Calculated properties

PZT 50/50 (Pb₂ZrTiO₆) (#160) was studied in mBJ, where its calculated smallest direct gap equals 3.392 eV.